{"formula": "non-crystalline In2O3", "case": "In atom (neighbours O at 2.10, 2.25, 2.25, 2.26, 2.27 and 2.28 Å; nearest metal In at 3.19 Å), no defects, quench #3", "xc": "HSE06 ΔSCF on r2SCAN geometries", "remark": "not checked against measurements; a learned potential made the glass", "ΔEB(In 3d) with respect to the pristine-film In average [eV]": 0.16}
{"formula": "low-density non-crystalline InGaZnO4 (mass density 4.75 g/cm³)", "case": "In atom (neighbours O at 2.03, 2.10, 2.15 and 2.23 Å; H at 1.83 Å; nearest metal Ga at 2.96 Å; 1.83 Å from the defect) at an O vacancy holding one H (charge +1; as H on metal; the missing O was bonded to 3 In; nearest metals In at 1.9 Å, In at 2.1 Å, In at 2.1 Å, Zn at 3.2 Å and Zn at 3.4 Å)", "xc": "HSE06 ΔSCF on r2SCAN geometries", "remark": "not checked against measurements; a learned potential made the glass; without the cell's charged background, about 0.2 eV higher per unit of positive charge", "ΔEB(In 3d) with respect to the pristine-film In average [eV]": -0.05}
{"formula": "amorphous indium gallium zinc oxide with an atomic ratio of In:Ga:Zn = 2:1:2", "case": "In atom (with a share of the trapped electrons; neighbours O at 2.16, 2.17, 2.20 and 2.25 Å; H at 2.32 Å; nearest metal In at 2.88 Å; 2.04 Å from the defect) at an O vacancy holding one H (charge -1; as H on metal; the missing O was bonded to 2 In, 1 Ga and 1 Zn; nearest metals Zn at 1.9 Å, In at 2.0 Å, In at 2.5 Å, Ga at 2.6 Å and Zn at 3.2 Å)", "xc": "HSE06 ΔSCF on r2SCAN geometries", "remark": "not checked against measurements; a learned potential made the glass; metals trap two of the electrons, and in HSE06 such forms are almost never as stable as charge +1; without the cell's charged background, about 0.2 eV higher per unit of positive charge", "ΔEB(In 3d) with respect to the pristine-film In average [eV]": -0.06}
{"formula": "amorphous In-Ga-Zn oxide (In:Ga:Zn = 2:1:1)", "case": "In atom (neighbours O at 2.11, 2.15, 2.17, 2.23, 2.36 and 2.47 Å; nearest metal Ga at 3.12 Å), defect-free, quenched sample 3", "xc": "r2SCAN ΔSCF", "remark": "not checked against measurements; a learned potential made the glass", "ΔEB(In 3d) with respect to the pristine-film In average [eV]": 0.24}